Computed values

At the Boltzmann transport at a constant relaxation time (r²SCAN's bands fitted to HSE06's, with spin-orbit coupling) level, monoclinic CsCuH2 (#15) (temperature: 600, bands: hse06, doping: 21) shows a Seebeck coefficient at 600 K and a hole concentration of 10²¹ cm⁻³ in the constant relaxation time approximation of 110 uV/K, a hole transport effective mass at 600 K and a carrier density of 10²¹ cm⁻³ of 1.30 m0, a N_v*K* (p = 10²¹ cm⁻³, T = 600 K) of 1.9, a p-type power factor maximised over carrier concentration at 600 K for a 10 fs scattering time of 29.0 μW/(cm K²), a p-type PF_max (best axis, 600 K, τ = 10 fs) of 74.3 μW/(cm K²) and a ratio of the maximum p-type power factor along the best axis to the worst-axis power factor at the same carrier concentration and 600 K of 16.8.
At the Boltzmann transport at a constant relaxation time (r²SCAN's bands fitted to HSE06's, with spin-orbit coupling) level, orthorhombic Rb2Ni3S4 (#69) (temperature: 600, bands: hse06, doping: 21) shows a Seebeck coefficient at 600 K and a hole concentration of 10²¹ cm⁻³ in the constant relaxation time approximation of 116 uV/K, a hole transport effective mass at 600 K and a carrier density of 10²¹ cm⁻³ of 1.50 m0, a N_v*K* (p = 10²¹ cm⁻³, T = 600 K) of 1.7, a p-type power factor maximised over carrier concentration at 600 K for a 10 fs scattering time of 29.0 μW/(cm K²), a p-type PF_max (best axis, 600 K, τ = 10 fs) of 43.5 μW/(cm K²) and a ratio of the maximum p-type power factor along the best axis to the worst-axis power factor at the same carrier concentration and 600 K of 575.6.